BaLa2Ir (R-3m) (-0.5% biaxial strain in the (0001) plane) was studied in r2SCAN+SOC, where its cell volume per atom equals 41.2 Å³ per atom.

Within HISS, Sb2InSn (P4/mmm) (-3% biaxial strain in the (001) plane) is found to have a cell volume per atom of 26.5 Å³ per atom.

In7Cd (Fm-3m) was studied in TPSS, where its cell volume per atom equals 25.7 Å³ per atom.

Within SevenNet-0 (machine-learned potential), VNi (Amm2) is found to have a cell volume per atom of 12.0 Å³ per atom.

Within SevenNet-0 (machine-learned potential), Mg4PtCu3 (P4/mmm) is found to have a cell volume per atom of 15.7 Å³ per atom.

CdHgSSe (P3m1) was studied in PET-OMat-S (machine-learned potential), where its cell volume per atom equals 28.4 Å³ per atom.

Ti3Fe4Si (Im-3m) was studied in MACE-MPA-0 (machine-learned potential), where its cell volume per atom equals 12.0 Å³ per atom.

RuTaSc (Pmmm) was studied in PET-OMat-S (machine-learned potential), where its cell volume per atom equals 17.4 Å³ per atom.

AlInPSb (P3m1) was studied in WC, where its cell volume per atom equals 27.1 Å³ per atom.

PbSi6C3Ge4 (Imm2) was studied in r²SCAN, where its cell volume per atom equals 17.8 Å³ per atom.

chalcopyrite CuBSe2 (-4.5% biaxial strain in the (001) plane) was studied in HSE, where its cell volume per atom equals 16.2 Å³ per atom.

Within DFT-LDA, GeSi7 (I-42m) is found to have a cell volume per atom of 20.1 Å³ per atom.